Simulation summary

When the recoil ejection of SiF2 from the surface of initially bare Si(100), with buckled dimers (p(2×2)), then modified (added HF: 5.1 per nm²) (kick along the outward normal to the group SiF2 as a whole, which has 2 Si-Si bonds to the surface and whose Si lies 1.37 Å below the highest atom, 1.18 nm² cell at 0 K, one trajectory after a recoil of 5.607 eV) is calculated with r2SCAN molecular dynamics, the out-of-plane translational kinetic energy of the SiF₂ group at time 13.3 fs is 4.76 eV, the out-of-plane translational kinetic energy of the SiF₂ group at time 28.3 fs is 3.13 eV, the out-of-plane translational kinetic energy of the SiF₂ group at time 47.8 fs is 1.47 eV, the out-of-plane translational kinetic energy of the SiF₂ group at time 83.8 fs is 0.23 eV, the out-of-plane translational kinetic energy of the SiF₂ group at time 155.8 fs is 0.20 eV and the out-of-plane translational kinetic energy of the SiF₂ group at time 220.3 fs is 0.21 eV.

When the recoil ejection of SiF2 from the surface of α-quartz SiO2(0001) with 9.7 F per nm² (kick along the outward normal to the group SiF2 as a whole, which has 2 Si-O bonds to the surface and whose Si lies 1.29 Å below the highest atom, 1.44 nm² cell at 0 K, one trajectory after a recoil of 17.83 eV) is calculated with r2SCAN molecular dynamics (remark: may be off, as the trajectory didn't conserve energy well), the out-of-plane translational kinetic energy of the SiF₂ group at time 235.35 fs is 0.16 eV, the out-of-plane translational kinetic energy of the SiF₂ group at time 295.35 fs is 0.15 eV and the out-of-plane translational kinetic energy of the SiF₂ group at time 361.56 fs is 0.39 eV.